Simulation summary

Compound; System; Functional; WF [eV]
NbC; (001) film, about 11 Å thick; DFT (PBEsol); 3.80